According to hybrid DFT (HSE06), hydrogen substituting for phosphorus (H(P)) in GaP (charge +2, H relaxed off the site) has a closest H···Ga contact distance among Ga atoms adjacent to H or to its site before relaxation of 1.63 angstrom and an interatomic distance from H to each of its 2nd to 4th nearest Ga among the neighbours of H and of its original site of 3.07 angstrom.